With MACE-MPA-0 (machine-learned potential), we obtain for the cesium thallium chromium fluoride Cs2TlCrF6 (space group Fm-3m) a longitudinal speed of sound in a polycrystal of 3.042 km/s, a transverse speed of sound in a polycrystal of 1.634 km/s and an elastic Debye temperature of 196.5 K. Calculations on HfPt3 (space group Pm-3m) (on the lattice of CrPt3) with MACE-MPA-0 (machine-learned potential) yield a longitudinal speed of sound in a polycrystal of 5.186 km/s, a transverse speed of sound in a polycrystal of 2.696 km/s and an elastic Debye temperature of 363.6 K. With PET-OMat-S (machine-learned potential), we obtain for intermetallic MgTaCo2 (space group Fm-3m) (using the MgZrCo2 cell parameters) a longitudinal speed of sound in a polycrystal of 4.707 km/s, a transverse speed of sound in a polycrystal of 2.686 km/s and an elastic Debye temperature of 363.2 K. Calculations on Sr3GeS (space group Pm-3m) with BEEF-vdW yield a longitudinal speed of sound in a polycrystal of 4.072 km/s, a transverse speed of sound in a polycrystal of 2.435 km/s and an elastic Debye temperature of 242.4 K. With B3LYP, we obtain for the lithium scandium nickel silicide LiScNiSi (space group F-43m) a longitudinal speed of sound in a polycrystal of 6.885 km/s, a transverse speed of sound in a polycrystal of 4.055 km/s and an elastic Debye temperature of 562.7 K. Calculations on intermetallic MgYAu2 (space group Amm2) with HSE yield a longitudinal speed of sound in a polycrystal of 3.344 km/s, a transverse speed of sound in a polycrystal of 1.549 km/s and an elastic Debye temperature of 185.5 K. With GGA-PBEsol, we obtain for Sr6SnSiNF (space group F-43m) a longitudinal speed of sound in a polycrystal of 4.463 km/s, a transverse speed of sound in a polycrystal of 2.779 km/s and an elastic Debye temperature of 305.2 K. With MACE-MPA-0 (machine-learned potential), we obtain for intermetallic ZrCd3 (space group Pm-3m) a longitudinal speed of sound in a polycrystal of 3.891 km/s, a transverse speed of sound in a polycrystal of 2.241 km/s and an elastic Debye temperature of 266.0 K.